4H-silicon carbide, complex formed by silicon-site germanium and a vacant silicon site, in the lowest-lying minimum on its diffusion path by DFT (PBEsol) (remark: a rival form or path lies close; the pair may not be bound; the supercell may bias an open shell's anisotropy; not checked against measurements) => lowest eigenvalue of the elastic dipole tensor in charge state 0 (positive for lattice expansion) -20.8 eV, middle principal value of the elastic dipole tensor P_ij at q = 0 (positive = expands the crystal) -10.7 eV, maximum eigenvalue of the elastic dipole tensor P_ij for q = 0 (positive = expansive) 4.3 eV
monoclinic IGZO (P2/m), complex formed by gallium-site silicon and a vacant indium site, cation-ordered cell, minimum-energy defect configuration for every charge state by HSEsol (remark: not checked against measurements) => lowest eigenvalue of the elastic dipole tensor in charge state -2, with the Fermi level at the VBM (positive for lattice expansion) -6.2 eV, middle principal elastic dipole moment at charge -2, Fermi level at VBM (sign convention: positive expands the crystal) -5.1 eV, maximum eigenvalue of the elastic dipole tensor P_ij for q = -2 and E_F = E_VBM (positive = expansive) -0.9 eV
bixbyite indium(III) oxide (Ia-3), complex formed by hydrogen at an interstitial site and a native oxygen interstitial, most stable configuration of each charge state by DD-r2SCAN (remark: not checked against measurements) => lowest eigenvalue of the elastic dipole tensor in charge state -1, with the Fermi level at the VBM (positive for lattice expansion) 8.1 eV, middle principal elastic dipole moment at charge -1, Fermi level at VBM (sign convention: positive expands the crystal) 15.9 eV, maximum eigenvalue of the elastic dipole tensor P_ij for q = -1 and E_F = E_VBM (positive = expansive) 15.9 eV
tungsten, silicon–vacancy pair, in the lowest-lying minimum on its diffusion path by RPBE (remark: the same calculation in PBEsol missed its lab check) => minimum principal component of the elastic dipole tensor (positive = expansive) -16.5 eV, intermediate eigenvalue of the elastic dipole tensor (positive for lattice expansion) -14.7 eV, elastic dipole tensor, max. principal value (> 0 for expansion) -14.7 eV
β-gallium(III) oxide, nitrogen at an interstitial site, most stable configuration of each charge state by DFT (r2SCAN) (remark: not checked against measurements) => lowest eigenvalue of the elastic dipole tensor in charge state -1, with the Fermi level at the VBM (positive for lattice expansion) 6.5 eV, middle principal elastic dipole moment at charge -1, Fermi level at VBM (sign convention: positive expands the crystal) 9.6 eV, maximum eigenvalue of the elastic dipole tensor P_ij for q = -1 and E_F = E_VBM (positive = expansive) 17.6 eV
monoclinic ZrO2 (P21/c), Ge on Zr's site next to interstitial O, in its lowest form at each charge by DD-r2SCAN (remark: not checked against measurements) => lowest eigenvalue of the elastic dipole tensor in charge state -2, with the Fermi level at the VBM (positive for lattice expansion) -7.4 eV, middle principal elastic dipole moment at charge -2, Fermi level at VBM (sign convention: positive expands the crystal) -5.1 eV, maximum eigenvalue of the elastic dipole tensor P_ij for q = -2 and E_F = E_VBM (positive = expansive) 14.9 eV
low quartz (silicon dioxide), complex formed by silicon-site boron and hydrogen at an interstitial site, most stable configuration of each charge state by hybrid DFT (HSE06) (remark: the supercell may bias an open shell's anisotropy; not checked against measurements) => lowest eigenvalue of the elastic dipole tensor in charge state +1, with the Fermi level at the VBM (positive for lattice expansion) -5.1 eV, middle principal elastic dipole moment at charge +1, Fermi level at VBM (sign convention: positive expands the crystal) -2.3 eV, maximum eigenvalue of the elastic dipole tensor P_ij for q = +1 and E_F = E_VBM (positive = expansive) -1.6 eV
wurtzite AlN (P63mc), Zn on Al's site next to a vacancy of N, in its lowest form at each charge by DFT (r2SCAN) (remark: not checked against measurements) => lowest eigenvalue of the elastic dipole tensor in charge state +1, with the Fermi level at the VBM (positive for lattice expansion) 3.0 eV, middle principal elastic dipole moment at charge +1, Fermi level at VBM (sign convention: positive expands the crystal) 4.3 eV, maximum eigenvalue of the elastic dipole tensor P_ij for q = +1 and E_F = E_VBM (positive = expansive) 13.0 eV
CuAu-type GaInAs2, arsenic–indium divacancy, ordered alloy, lowest-energy configuration for each charge state by DFT (r2SCAN) (remark: not checked against measurements) => lowest eigenvalue of the elastic dipole tensor in charge state +1, with the Fermi level at the VBM (positive for lattice expansion) -2.8 eV, middle principal elastic dipole moment at charge +1, Fermi level at VBM (sign convention: positive expands the crystal) -2.7 eV, maximum eigenvalue of the elastic dipole tensor P_ij for q = +1 and E_F = E_VBM (positive = expansive) -0.7 eV
wurtzite GaN (P63mc), interstitial P, in the lowest form on its migration path by hybrid DFT (HSE06) (remark: not checked against measurements) => lowest eigenvalue of the elastic dipole tensor in charge state +3, with the Fermi level at the VBM (positive for lattice expansion) 21.0 eV, middle principal elastic dipole moment at charge +3, Fermi level at VBM (sign convention: positive expands the crystal) 21.0 eV, maximum eigenvalue of the elastic dipole tensor P_ij for q = +3 and E_F = E_VBM (positive = expansive) 29.5 eV
α-aluminum oxide, cobalt at an interstitial site, most stable configuration of each charge state by hybrid DFT (HSE06) (remark: not checked against measurements) => lowest eigenvalue of the elastic dipole tensor in charge state +3, with the Fermi level at the VBM (positive for lattice expansion) 5.9 eV, middle principal elastic dipole moment at charge +3, Fermi level at VBM (sign convention: positive expands the crystal) 5.9 eV, maximum eigenvalue of the elastic dipole tensor P_ij for q = +3 and E_F = E_VBM (positive = expansive) 46.0 eV
beta-silicon nitride, complex formed by nitrogen-site carbon and silicon-site phosphorus, most stable configuration of each charge state by DFT (r2SCAN) (remark: the pair may not be bound; not checked against measurements) => lowest eigenvalue of the elastic dipole tensor in charge state -2, with the Fermi level at the VBM (positive for lattice expansion) 4.5 eV, middle principal elastic dipole moment at charge -2, Fermi level at VBM (sign convention: positive expands the crystal) 5.3 eV, maximum eigenvalue of the elastic dipole tensor P_ij for q = -2 and E_F = E_VBM (positive = expansive) 18.5 eV
monoclinic hafnia, complex formed by oxygen-site carbon and hafnium-site silicon, most stable configuration of each charge state by DD-r2SCAN (remark: not checked against measurements) => lowest eigenvalue of the elastic dipole tensor in charge state -2, with the Fermi level at the VBM (positive for lattice expansion) -12.0 eV, middle principal elastic dipole moment at charge -2, Fermi level at VBM (sign convention: positive expands the crystal) 8.7 eV, maximum eigenvalue of the elastic dipole tensor P_ij for q = -2 and E_F = E_VBM (positive = expansive) 18.8 eV
theta-copper dialuminide (I4/mcm), aluminum-site yttrium by RPBE (remark: not checked against measurements) => minimum principal component of the elastic dipole tensor (positive = expansive) 3.0 eV, intermediate eigenvalue of the elastic dipole tensor (positive for lattice expansion) 7.8 eV, elastic dipole tensor, max. principal value (> 0 for expansion) 14.8 eV
silicon, boron at an interstitial site, most stable configuration of each charge state by hybrid DFT (HSE06) => lowest eigenvalue of the elastic dipole tensor in charge state -1, with the Fermi level at the VBM (positive for lattice expansion) -6.9 eV, middle principal elastic dipole moment at charge -1, Fermi level at VBM (sign convention: positive expands the crystal) -6.6 eV, maximum eigenvalue of the elastic dipole tensor P_ij for q = -1 and E_F = E_VBM (positive = expansive) 15.5 eV
θ-tantalum mononitride, nitrogen-site hydrogen by DFT (r2SCAN) (remark: a doubtful electronic state; not checked against measurements) => minimum principal component of the elastic dipole tensor (positive = expansive) -2.0 eV, intermediate eigenvalue of the elastic dipole tensor (positive for lattice expansion) 1.2 eV, elastic dipole tensor, max. principal value (> 0 for expansion) 9.6 eV